First-principles data

α-quartz SiO2 [P3221], Ge on Si's site next to Ge on Si's site, charge 0 / r²SCAN / Bader charge on a single Si atom at 3.8 Å from the defect centre 3.25 e / Bader charge on a single Si atom at 3.9 Å from the defect centre 3.25 e / Bader charge on a single Si atom at 4.1 Å from the defect centre 3.25 e / Bader charge on a single O atom at 4.4 Å from the defect centre -1.63 e / Bader charge on a single Si atom at 4.5 Å from the defect centre 3.25 e / Bader charge on a single O atom at 4.7 Å from the defect centre -1.63 e
4H-SiC [P63mc, no. 186], nearest-neighbor O_{C}–C_{Si} pair, 4H polytype, charge +2, on the Si site with 4 C at 1.88 to 1.89 Å and the C site with 4 Si at 1.88 to 1.90 Å, atom: Si with 1 O at 1.84 Å and 3 C at 1.84 to 1.86 Å, 1.8 Å from the defect / HSE06 ΔSCF on r2SCAN geometries (remark: such values missed their lab check; the frozen core may make Si's shifts 10 to 20% too large) / ΔEB(Si 2p) relative to the same site in the perfect lattice 1.72 eV / Si 2p BE shift referenced to the mean over Si sites in the pristine host 1.70 eV
clean W(110), N atom (in C8H23N4Ti; bonded to 2 C and Ti) of reacted Ti(NMe2)4 (split into C8H23N4Ti (on W) and H (on W)), areal coverage of 0.88 per square nanometer / r2SCAN ΔSCF on r2SCAN+rVV10 geometries (remark: not checked against measurements; other products may be lower) / initial-state part of the N 1s shift (relative to N bonded to 2 C and Ti in gaseous Ti(NMe2)4, after adding the adsorbate-free surface's work function) 2.11 eV
gas-phase dissociative ionization e⁻ + Ti(vinyl)Cl3 → TiCl3 + C2H3⁺ + 2 e⁻ / B2GP-PLYP-D3(BJ)//ωB97X-D3(BJ) (remark: not checked against measurements) / thermochemical reaction threshold ΔE(0 K) 11.31 eV
monoclinic ZrO2 [P21/c, no. 14], Fe_{Zr}, charge -1, spin 5/2, about C1 symmetry, nucleus: O with 2 Zr at 2.03 to 2.04 Å and 1 Fe at 2.05 Å, 2.05 Å from the atom with the most spin / HSE06 / l = 1 component of the spin population in the atom's PAW sphere 0.100 electrons
the gas-phase dissociative electron attachment e⁻ + GeFI → GeI⁻ + F / CCSD(T)//ωB97X-D3(BJ) (remark: not checked against measurements) / thermochemical reaction threshold ΔE(0 K) 3.74 eV
amorphous Si3N4 with 4.3 NH2 and 4.3 NH per nm², C atom (in C6H18HfN3; bonded to 3 H and N; one of 6 alike) of the adsorbed product of the step N-H* + Hf(NMe2)4 → N-Hf(NMe2)3* + HNMe2, coverage 0.86 per nm² / PBEsol ΔSCF on r2SCAN+rVV10 geometries (remark: not checked against measurements; one small patch, and a learned potential made the glass; the surface is metastable, as it has a lower form; the product may have lower forms) / ΔEB(C 1s) vs. C bonded to 3 H and 1 N in Hf(NMe2)4(g) -1.06 eV
In in place of one Al atom in the top plane of the Al-terminated RuAl(100) surface / r2SCAN+rVV10 on rescaled rev-vdW-DF2 geometries (remark: the same calculation in rev-vdW-DF2 missed its lab check on pure metals) / substitution energy of In for Al (In referenced to gas-phase InH3 minus 3/2 H2, Al to solid Al) -1.23 eV / ΔE_seg (this site minus the equivalent site at 5.8 Å depth) -1.28 eV
the aqueous equilibrium [WO2(C2H3O2)(OH)3]²⁻ + C2H4O2 ⇌ [WO2(C2H3O2)2(OH)2]²⁻ + H2O, ligand, in any protonation state: acetate / ωB97M-V/SMD//B3LYP-D4 with 12 explicit outer waters plus a DLPNO-CCSD(T) correction found without them (remark: not checked against measurements, and ωB97M-V/SMD's mean absolute error on binding constants is 1.8 log units) / logarithm of the equilibrium constant (log_10 K) at 25 °C 5.8
gaseous SeO3⁻, doublet, anion of: selenium trioxide / ωB97X-D3(BJ) / ZPE 0.231 eV
second intermediate in the aqueous cleavage of the Sb-O bond of Sb(OH)2-OSb(OH)2 (a cluster model of the native oxide of a III-V compound of Sb) by acid hydrolysis with H3O⁺, 3 further explicit waters, etchant at 1 mol/L, associative path; at this point: adduct / ωB97M-V/SMD//B3LYP-D4 / bond order (Wiberg) of the Sb–O linkage to the departing fragment 0.36 / IAO charge on the central Sb atom 1.65 e / IAO charge on the leaving O -0.83 e
hydroxyl-covered (0001) face of alpha-Al2O3 with 15.3 bridged OH groups/nm², band of the O-H stretch of hydrogen-bonded OH bonded to two Al and Hf (2 modes per cell) at the reacting site before the step O-HfCl3* + H2O → O-HfCl2(OH)* + HCl (earlier: HfCl4 binds at O-H and loses Cl as HCl), cell area 1.4 nm² / r2SCAN+rVV10 / mean bond distance of the stretching bonds 0.986 Å / axial component of the bond's Cartesian interatomic force constant 38.9 eV/Å² / length of the H···O hydrogen bond 2.03 Å
gas-phase ligand exchange between HfCl4 and Zn(C2H5)2 to form Hf(C2H5)Cl3 and Zn(C2H5)Cl / r2SCAN-D4//ωB97X-D3(BJ) (remark: not checked against measurements) / enthalpy of reaction at 298 K 21.9 kJ/mol
Ru [P63/mmc, no. 194], atomic oxygen adsorbed on the (0001) surface, O adsorbed in an fcc hollow at the close-packed B-type step ({111}-like microfacet) and coordinated to 2 edge and 1 terrace Ru, one adsorbate per 8.1 Å of step, unreconstructed stepped (01-19) surface, alternating A- and B-type steps, average terrace width 10.5 Å / PBEsol (remark: not checked against measurements; on a coarse k-mesh; may be a saddle) / relative energy (lowest-energy step site set to zero) 0.22 eV
rutile GeO2 [P42/mnm, no. 136], nearest-neighbor H_{i}–As_{Ge} pair, charge-state-specific ground-state geometry / r²SCAN (remark: not checked against measurements) / lowest principal elastic dipole moment at charge 0 (positive sign: defect expands the lattice) 16.0 eV / middle principal value of the elastic dipole tensor Pij at q = 0 (positive = expands the crystal) 20.4 eV / largest eigenvalue of the defect force-dipole tensor at charge 0 (positive when the defect expands the lattice) 25.2 eV
transition state of the gas-phase ligand exchange MoO2Cl2 + Al(N(CH3)2)3 → MoO2(N(CH3)2)Cl + Al(N(CH3)2)2Cl, singlet pathway, elementary step 1 of 2 / ωB97X-D3(BJ) / imaginary frequency magnitude 60 cm⁻¹ / Hirshfeld charge of the first reactant fragment -0.18 e
polar o-ZrO2 with 3.12% of the cations replaced by Mg and 1.56% of the O sites left vacant as compensation, Zr31MgO63 SQS (one configuration), (001) film strained biaxially by -1%, collective polarization reversal, anions crossing the cation planes, Pbcm-mediated / r²SCAN (remark: not checked against measurements) / switching barrier Eb 132.8 meV per formula unit / relative energy of the reversed state (initial state = 0, dopants not redistributed) 0.0 meV per formula unit / Ps along c (ΔP/2) 65.7 μC cm⁻²
gas-phase reaction VBr4 + NH3 → VBr3(NH2) + HBr / ωB97M-V//PBE0-D3(BJ) (remark: not checked against measurements) / reaction enthalpy at 298 K 29.1 kJ/mol / ΔG_rxn at 298 K and 1 bar 23 kJ/mol / ΔG_rxn at 500 K and 1 bar 17 kJ/mol / ΔG_rxn at 700 K and 1 bar 11 kJ/mol
aqueous-phase Si-C bond scission by acidic hydrolysis (H3O⁺) in the Si(OH)3-CH2SiH3 cluster model of SiC or SiCO, 3 additional explicit water molecules, 1 M etchant, dissociative pathway / ωB97M-V/SMD//B3LYP-D4 (remark: this method missed its lab check; no saddle was found, so a constrained structure stands in for it; probably too high, as the hydronium must stay beside the bond) / electronic energy of the fourth transition state relative to the separated reactants (Si-O forms) 71.1 kJ/mol
polar o-phase of ZrO2 (Pca2_1) with Ge substituting 6.25% of the cations and 3.12% of the O sites left vacant without charge compensation, zero external stress, one special quasi-random Zr30Ge2O62 cell, domain-wall-free switching with interchange of the spacer and polar layers / r2SCAN+rVV10 (remark: not checked against measurements) / switching barrier Eb 47.5 meV per formula unit / relative energy of the reversed state (initial state = 0, dopants not redistributed) 36.6 meV per formula unit / Ps along c (ΔP/2) 42.6 μC cm⁻²
the gas-phase dissociation nPrCHO → CH3CH2CH2CO + H, parent molecule: butanal / PBE0-D3(BJ)//ωB97X-D3(BJ) (remark: not checked against measurements) / BDE at 0 K 3.64 eV
Nb3P [P42/n, no. 86] / optB88-vdW//rev-vdW-DF2 (remark: not checked against measurements) / formation energy (from solid Nb and black phosphorus) -0.62 eV atom⁻¹
antipolar Pbca phase of Hf0.5Zr0.5O2 with Be substituted on 3.12% of the cation sites and 1.56% of the O sites vacant for charge compensation, zero external stress, random alloy modelled by one Zr16Hf15BeO63 SQS / HSE06 on r2SCAN+rVV10 geometries (remark: not checked against measurements) / computed band gap (counting any defect levels) 5.54 eV
Si, nearest-neighbor V_{Si}–As_{Si} pair, charge 0, spin 1/2, about Cs symmetry, nucleus: Si with 4 Si at 2.34 to 2.38 Å, 5.91 Å from the atom with the most spin, mean of 2 alike / HSE06 (remark: the isotropic part lacks core polarization) / isotropic ²⁹Si hyperfine parameter A_iso -17.2 MHz / ²⁹Si dipolar hyperfine coupling T (A∥ = a_iso + 2T) -3.22 MHz